{"compound": "InAsSe", "space_group": "Pbam", "method": "a fit to the RPA's screening (on r2SCAN's bands)", "inverse screening length [Å⁻¹]": 1.16}
{"compound": "lithium metaarsenate", "space_group": "R3c", "method": "HSE06 hybrid DFT", "calculated energy gap [eV]": 3.39}
{"compound": "Pd2S3", "space_group": "Pmmn", "method": "a fit to the RPA's screening (on r2SCAN's bands)", "inverse screening length [Å⁻¹]": 1.27}
{"compound": "C₁₄H₉N₂Cl", "space_group": "P2₁", "method": "HSE06 hybrid DFT", "calculated E_g (direct) [eV]": 3.38}
{"compound": "metaarsenic acid", "space_group": "P2₁/c", "method": "r2SCAN+rVV10", "B_0 [GPa]": 31}
{"compound": "PrCrO4", "space_group": "I41/amd", "method": "r2SCAN meta-GGA", "formation energy per atom [eV per atom]": -2.77}
{"compound": "SrKPS₄", "space_group": "Pnma", "method": "r2SCAN+rVV10", "B_0 [GPa]": 23}
{"compound": "VNa₂O₃", "space_group": "Pnma", "method": "r2SCAN+U", "remark": "the magnetic order is undecided", "maximum local magnetic moment [μB]": 0.73, "spontaneous magnetization [T]": 0.16, "FM stabilisation energy against the most favourable competing order [meV per magnetic atom]": 0.0}
{"compound": "InCuSiS₄", "space_group": "I-4", "method": "HSE06 hybrid DFT", "calculated energy gap [eV]": 2.73}
{"compound": "Li2Co(CO3)2", "space_group": "Fdd2", "method": "r2SCAN meta-GGA", "magnetization M [μB/atom]": 0.00}
{"compound": "Ni₃La₄Ge", "space_group": "Amm2", "method": "r2SCAN meta-GGA", "B_0 [GPa]": 48}
{"compound": "Sc₃SbTe₃", "space_group": "Pmmm", "method": "derived from VASP (r2SCAN) and from the RPA on formation and cohesion (on r2SCAN's orbitals)", "RPA correction to the DFT formation energy [eV per atom]": 0.048}